Simulation summary

formula, space group, functional, mean electron mass [electron masses]
BaGaAlTe4, P4/nbm, BEEF-vdW, 0.28